{"formula": "RhCl(CO)2* → Rh(CO)2* + Cl* step on RhSi(011) with Si termination, MnP prototype, axes b < a < c, and 12.6 H per nm² preadsorbed", "case": "slab area 1.58 × 10⁻¹⁴ cm² per cell", "xc": "RPBE//rev-vdW-DF2", "remark": "the layer rearranges into a higher form than its reference, and a lower one may exist", "apparent activation energy relative to the gas-phase reactant [eV]": -0.37, "difference in gas-referenced transition-state energy between the covered and clean surfaces (covered − clean) [eV]": 1.58}
{"formula": "CH3CH2I* dissociation to CH2CH2I* + H* on PF3/Rh(111) with 3.0 PF3 species/nm²", "case": "slab area 1.01 × 10⁻¹⁴ cm² per cell", "xc": "rev-vdW-DF2", "remark": "this method missed its lab check on clean surfaces' barriers; any barrier to entering the layer is left out; further bonds break past the saddle", "apparent activation energy relative to the gas-phase reactant [eV]": -0.55}
{"formula": "CH3CH2I* dissociation to C2H5* + I* on Cl/Ru(0001) with 5.9 Cl atoms/nm²", "case": "slab area 1.02 × 10⁻¹⁴ cm² per cell", "xc": "optB88-vdW//rev-vdW-DF2", "remark": "the same calculation in rev-vdW-DF2 missed its lab check on clean surfaces' barriers; any barrier to entering the layer is left out", "apparent activation energy relative to the gas-phase reactant [eV]": -0.24}
{"formula": "reaction Cu(hfac)(cod)* → Cu(hfac)* + cod* on Al-terminated θ-CuAl2(001) precovered with 21.9 Cu per nm²", "case": "1.83 nm² cell, cod: 1,5-cyclooctadiene, hfac: hexafluoroacetylacetonate", "xc": "RPBE//rev-vdW-DF2", "remark": "the barrier may be far too high, as the path may not begin at the reactant's lowest pose; counts from the reactant's rearranged layer; the top may be too high, as its layer is in a higher form than the reactant's; the layer is metastable; only an estimate, as no saddle converged", "apparent activation energy relative to the gas-phase reactant [eV]": 0.63}
{"formula": "elementary step *HCOOH → *CHOH + *O on Ir(211) in the presence of 1.6 adsorbed MeCp per nm²", "case": "slab area 1.82 × 10⁻¹⁴ cm² per cell", "xc": "RPBE//rev-vdW-DF2", "remark": "any barrier to entering the layer is left out", "apparent activation energy relative to the gas-phase reactant [eV]": 0.28}
{"formula": "reaction Ru(C6H6)(chd)* → Ru(cyclo[CH2CHCHCHCHCH])(C6H6)* + H* on Al-terminated RuAl(100) precovered with 22.3 Ru per nm²", "case": "1.61 nm² cell, chd: 1,3-cyclohexadiene", "xc": "optB88-vdW//rev-vdW-DF2", "remark": "the same calculation in rev-vdW-DF2 missed its lab check on clean surfaces' barriers; the barrier may be far too high, as the path may not begin at the reactant's lowest pose; the saddle has no imaginary mode on a rigid slab; the program warned about an electronic state; the search may have missed a lower arrangement of the layer; DFT didn't follow the whole path", "apparent activation energy relative to the gas-phase reactant [eV]": -5.20}
{"formula": "F elimination from adsorbed SiH2F2 to adsorbed SiH2F on Si-terminated ZrSi2(021) (lattice axes c < a < b)", "xc": "RPBE//rev-vdW-DF2", "remark": "DFT didn't follow the whole path", "apparent activation energy relative to the gas-phase reactant [eV]": 0.78}
{"formula": "NH3* dissociation to NH2* + H* on CO/Mo(321) with 9.0 CO species/nm²", "case": "slab area 1.11 × 10⁻¹⁴ cm² per cell", "xc": "r2SCAN+rVV10//rev-vdW-DF2", "remark": "the same calculation in rev-vdW-DF2 missed its lab check on clean surfaces' barriers; the layer has a lower arrangement that the search missed; the search may have missed a lower arrangement of the layer; any barrier to entering the layer is left out", "apparent activation energy relative to the gas-phase reactant [eV]": -0.29}
{"formula": "the reaction WOCl4* → WOCl3* + Cl* on Si-terminated tetragonal WSi2(112) precovered with 18.5 W per nm²", "case": "1.24 nm² cell", "xc": "RPBE//rev-vdW-DF2", "remark": "the layer is metastable; further bonds break past the saddle; the top lies below the separated reactants or products", "apparent activation energy relative to the gas-phase reactant [eV]": -5.44}
{"formula": "the reaction Hf(N(CH3)2)3(Cp)* → Hf(CH3NCH2)(N(CH3)2)2(Cp)* + H* on Si-terminated HfSi(210) (axes b < c < a)", "xc": "RPBE//rev-vdW-DF2", "remark": "DFT didn't follow the whole path", "apparent activation energy relative to the gas-phase reactant [eV]": 2.00}
{"formula": "SiH3Cl* dissociating to SiH3* + Cl* on Co/Si-terminated CoSi(100) at 3.2 Me-amd/nm²", "case": "1.56 nm² cell, Me-amd: N,N'-dimethylacetamidinate", "xc": "rev-vdW-DF2", "remark": "this method missed its lab check on clean surfaces' barriers; the layer has a lower arrangement that the search missed", "apparent activation energy relative to the gas-phase reactant [eV]": 0.07}
{"formula": "SiH3Cl* dissociation to SiH3* + Cl* over F-precovered (15.4 nm⁻²), Si-terminated C54-TiSi2(111)", "case": "slab area 1.36 × 10⁻¹⁴ cm² per cell", "xc": "optB88-vdW//rev-vdW-DF2", "remark": "the same calculation in rev-vdW-DF2 missed its lab check on clean surfaces' barriers; the layer has a lower arrangement that the search missed; the barrier may be too high, as the path starts above the reactants' lowest state; the surface itself rearranges; counts from the reactant's rearranged layer; the top may be too high, as its layer is in a higher form than the reactant's; may include a further rebuilding of the surface", "apparent activation energy relative to the gas-phase reactant [eV]": 1.52}
{"formula": "elementary step AlCl3* → AlCl2* + Cl* on NiAl(110) (Al/Ni termination) precovered with 3.7 cyclopentadienyl (Cp) per nm²", "case": "slab area 1.64 × 10⁻¹⁴ cm² per cell", "xc": "optB88-vdW//rev-vdW-DF2", "remark": "the same calculation in rev-vdW-DF2 missed its lab check on clean surfaces' barriers; the saddle has no imaginary mode on a rigid slab; any barrier to entering the layer is left out", "apparent activation energy relative to the gas-phase reactant [eV]": 0.00}